Simulation summary

| Formula | Space group | Case | Method | Result |
|---|---|---|---|---|
| Rb2V3O8 | P4bm | (100) surface, ending in O over Rb | r²SCAN+U | μ$_{loc}$ (topmost V atoms) 0.01 Bohr magnetons |
| Fe$_{7}$Sn$_{8}$ | P2/m | (001) surface plane, a half layer of Fe termination above Sn | r²SCAN | μ$_{loc}$ (topmost Fe atoms) 2.96 Bohr magnetons |
| La2NiScO6 | P21/c | (10-1) surface, ending in O over O and O | r²SCAN+U | μ$_{loc}$ (topmost Ni atoms) 0.98 Bohr magnetons |
| chromium(IV) fluoride | C2/c | (310) surface plane, F termination above a half layer of F, F, a half layer of F, F, F, Cr$_{2}$F, 2 F, a half layer of F, F, 2 Cr, 3 F, a half layer of F and F | r²SCAN+U+rVV10 | μ$_{loc}$ (topmost Cr atoms) 1.55 Bohr magnetons |
| Fe$_{10}$Si | C2/m | (010) surface plane, Fe$_{10}$Si termination above Fe$_{10}$Si | r²SCAN | μ$_{loc}$ (topmost Fe atoms) 2.87 Bohr magnetons |
| L10 CoNi | - | (101) surface plane, CoNi termination above CoNi | r²SCAN | μ$_{loc}$ (topmost Co atoms) 2.05 Bohr magnetons; μ$_{loc}$ (topmost Ni atoms) 0.81 Bohr magnetons |
| UAsTe | I4/mmm | (001) surface plane, Te termination above U | r²SCAN | μ$_{loc}$ (topmost U atoms) 2.30 Bohr magnetons |
| Tl$_{2}$MnF$_{5}$·H$_{2}$O | Cmcm | (110) surface plane, a half layer of Tl termination above O | r²SCAN+U+rVV10 | μ$_{loc}$ (topmost Mn atoms) 3.28 Bohr magnetons |
| SnVO$_{4}$ | Cmmm | (100) surface plane, O termination above SnVO$_{2}$ | r²SCAN+U | μ$_{loc}$ (topmost V atoms) 0.80 Bohr magnetons |
| strontium iron niobate | Fm-3m | (111) surface plane, a half layer of Fe termination above SrO$_{3}$ | r²SCAN+U | μ$_{loc}$ (topmost Fe atoms) 3.47 Bohr magnetons |
| inverse Heusler Fe$_{2}$CoGa | - | (110) surface plane, Fe$_{2}$CoGa termination above Fe$_{2}$CoGa | r²SCAN | μ$_{loc}$ (topmost Fe atoms) 2.94 Bohr magnetons; μ$_{loc}$ (topmost Co atoms) 1.70 Bohr magnetons |
| C5H5CoN5O3 | P-1 | (010) surface, ending in N over H | r²SCAN+rVV10 | μ$_{loc}$ (topmost Co atoms) 2.54 Bohr magnetons |